Calculated properties

clean W(110), reaction MoCl5 → MoCl4* + Cl* at a full inhibitor layer of acetone (bound by acetone → C3H5O* + ½ H2; 4.7 per nm²), surface cell area 1.48 nm² / rev-vdW-DF2//r2SCAN+rVV10 (remark: not checked against measurements; an unconfirmed saddle; the adsorbed precursor is ionized, so this holds only at about one per cell; the inhibitors move aside, over an unknown barrier) / activation barrier (from the adsorbed state): 0.62 eV
methylated a-SiO2 slab modeling SiOCH, bearing 2.8 Si-CH3 groups and 1.4 OH groups per nm², reaction O-H* + Ru(tmm)(CO)3 → O-Ru(CO)3(tmm·H)* (Ru(tmm)(CO)3 = tricarbonyl(trimethylenemethane)ruthenium) at a full inhibitor layer of (3-aminopropyl)triethoxysilane (bound by APTES + H* → SiC7H18NO2* + C2H6O; 0.7 per nm²), 10 Pa gas pressure, 1.45 nm² cell / transition-state theory on rev-vdW-DF2//r2SCAN+rVV10 (remark: not checked against measurements; one patch of a glass that a learned potential made; the product can fall back, so it assumes a further step that takes 1 s; the slab may have a lower form; with estimated vibrations) / log10 of the net rate per site in s⁻¹, ignoring competing reactions (150 °C): -15.8 / log10 of the net rate per site in s⁻¹, ignoring competing reactions (250 °C): -15.4 / log10 of the net rate per site in s⁻¹, ignoring competing reactions (350 °C): -15.2
amorphous WO3 with 4.1 OH per nm² (a model of tungsten's native oxide), reaction O-H* + Hf(NMe2)4 → O-Hf(NMe2)3* + HNMe2 (Hf(NMe2)4 = tetrakis(dimethylamido)hafnium) at a full inhibitor layer of butylphosphonic acid (bound by BuPO3H2 + OH* → PC4H10O3* + H2O; 1.4 per nm²), less one molecule per cell,, 1.46 nm² cell / rev-vdW-DF2//r2SCAN+rVV10 (remark: not checked against measurements; from a constrained structure, not a true saddle; may be too low, as electrons probably enter the slab's coarsely sampled conduction band; one patch of a glass that a learned potential made; the true top may be higher) / transition-state energy (relative to the separated reactants): -0.64 eV / shift of the transition-state energy by the inhibitor (inhibited less uninhibited surface, each at its best site): 0.46 eV
OH-terminated wz-CoO(0001), 5.7 bridge-bonded OH per nm², a model for cobalt's native oxide, reaction [C5H7O2]* + MoO2Cl2 → Cl* + [C5H7O2]MoO2Cl* at a full inhibitor layer of acetylacetone (enol) (bound by Hacac + OH* → C5H7O2* + H2O; 2.8 per nm²), less one molecule per cell,, surface cell area 1.40 nm² / rev-vdW-DF2//r2SCAN+rVV10 (remark: not checked against measurements; this method nearly closes the oxide's gap) / transition-state energy (relative to the separated reactants): -1.34 eV / reaction energy (from the separated reactants to the adsorbed products): -1.83 eV
amorphous HfO2 surface with an OH density of 6.7 nm⁻², H2O adsorbed on a full inhibitor layer of pivalic acid (bound by tBuCOOH + OH* → C5H9O2* + H2O; 3.3 per nm²), surface cell area 1.19 nm² / r2SCAN+rVV10 (remark: includes a rearrangement of the surface; one patch of a glass that a learned potential made) / change in the cell's dipole moment on adsorption (positive if its positive end points outward): 0.00 e Å / zero-point correction to the adsorption energy: 0.10 eV / harmonic entropy of adsorption (250 °C, 1 bar): -157 J/(mol K)
bare Ru(0001), bis(ethylcyclopentadienyl)ruthenium adsorbed on a full inhibitor layer of 1-hexene (bound by BuCHCH2 → C6H11* + ½ H2; 4.4 per nm²), less one molecule per cell,, 1.57 nm² cell, gas at 10 Pa / transition-state theory on r2SCAN+rVV10 (remark: not checked against measurements; with estimated vibrations) / log10 of the equilibrium fractional coverage by the intact molecule, ignoring reactions (250 °C): -5.6
bare (100) face of TiN, reaction [C4H9S]* + CCTBA → [C4H9S]Co2(CO)5(C6H10)* + CO (CCTBA = dicobalt hexacarbonyl tert-butylacetylene) at a full inhibitor layer of butanethiol (bound by BuSH → C4H9S* + ½ H2; 5.6 per nm²), surface cell area 1.78 nm² / optB88-vdW//r2SCAN+rVV10 (remark: not checked against measurements; from a constrained structure, not a true saddle; its electronic state is in doubt; the reference layer relaxed to a lower form) / activation barrier (from the adsorbed state): 6.31 eV
amorphous TiO2 surface with an OH density of 4.1 nm⁻², reaction O-H* + TiCl4 → O-TiCl3* + HCl at a full inhibitor layer of acetylacetone (enol) (bound by Hacac + OH* → C5H7O2* + H2O; 2.0 per nm²), surface cell area 1.46 nm² / rev-vdW-DF2//r2SCAN+rVV10 (remark: not checked against measurements; from a constrained structure, not a true saddle; one patch of a glass that a learned potential made; the products lie above the transition state) / transition-state energy (relative to the separated reactants): -0.54 eV / shift of the transition-state energy by the inhibitor (inhibited less uninhibited surface, each at its best site): 0.26 eV
hydroxylated hexagonal La2O3(0001), with 10.0 OH per nm², reaction O-H* + Hf(NMe2)4 → O-Hf(NMe2)3* + HNMe2 (Hf(NMe2)4 = tetrakis(dimethylamido)hafnium) at a full inhibitor layer of aniline (bound by aniline + OH* → C6H6N* + H2O; 3.3 per nm²), less one molecule per cell,, 1.20 nm² cell, gas at 10 Pa / transition-state theory on HSE06-D3(BJ)//r2SCAN+rVV10 (remark: not checked against measurements; the slab has a lower form; the surface has many forms, and lower ones may exist; with estimated vibrations) / log10 of the rate constant of the reaction from the adsorbed state in s⁻¹ (250 °C): -0.5
clean Cu(111), reaction Ru(tmm)(CO)3 → Ru(tmm)(CO)2* + CO* (Ru(tmm)(CO)3 = tricarbonyl(trimethylenemethane)ruthenium) at a full inhibitor layer of octylphosphonic acid (bound by OctPO3H2 → PC8H18O3* + ½ H2; 5.4 per nm²), 10 Pa gas pressure, 1.48 nm² cell / transition-state theory on rev-vdW-DF2//r2SCAN+rVV10 (remark: not checked against measurements; a surface atom is drawn up, over an unknown barrier; from a constrained structure, not a true saddle; the final products' energy is unknown; the inhibitors move aside, over an unknown barrier; with estimated vibrations) / log10 of the net rate per site in s⁻¹, ignoring competing reactions (150 °C): -78.7 / log10 of the net rate per site in s⁻¹, ignoring competing reactions (250 °C): -63.9 / log10 of the net rate per site in s⁻¹, ignoring competing reactions (350 °C): -53.8
Si(100)-(2×1):OH,H (one pair per dimer, OH confined to one side of the dimer row), MoCl5 adsorbed, surface cell area 1.18 nm² / optB88-vdW//r2SCAN+rVV10 (remark: not checked against measurements; a lower, reacted state exists; includes a surface proton's move) / molecular adsorption energy (negative if bound): -1.71 eV
a-Si3N4 with 4.3 NH2/nm² and 4.3 NH/nm², reaction N-H* + Ru(tmm)(CO)3 → N-Ru(CO)3(tmm·H)* (Ru(tmm)(CO)3 = tricarbonyl(trimethylenemethane)ruthenium) at a full inhibitor layer of 1,2-ethanedithiol (bound by ethanedithiol + NH2* → C2H5S2* + NH3; 3.4 per nm²), less one molecule per cell,, surface cell area 1.16 nm² / ωB97M-V//r2SCAN+rVV10 (remark: not checked against measurements; its edge-sharing tetrahedra may be unusually reactive; one patch of a glass that a learned potential made; the reference layer relaxed to a lower form; the slab has a lower form) / reaction energy (from the separated reactants to the adsorbed products): 0.07 eV
uncovered cubic TaN(100) in a distorted form, reaction MoO2Cl2 → MoO2Cl* + Cl* at a full inhibitor layer of (dimethylamino)trimethylsilane (bound by SiMe3(NMe2) → SiC5H14N* + ½ H2; 1.9 per nm²), 10 Pa gas pressure, 1.54 nm² cell / transition-state theory on r2SCAN+rVV10 (remark: not checked against measurements; an unconfirmed saddle; its electronic state is in doubt; the ideal slab's distortion is peculiar to this cell; with estimated vibrations) / log10 of the reverse rate constant in s⁻¹ (400 °C): 10.1 / log10 of the forward rate per site in s⁻¹, ignoring the reverse reaction (400 °C): 4.2
amorphous MoO3 with 4.1 OH/nm² (model of the native oxide on Mo), MoO2Cl2 adsorbed on a full inhibitor layer of ethanol (bound by EtOH + OH* → C2H5O* + H2O; 3.4 per nm²), surface cell area 1.46 nm² / r2SCAN+rVV10 (remark: not checked against measurements; one patch of a glass that a learned potential made) / molecular adsorption energy (negative if bound): -0.85 eV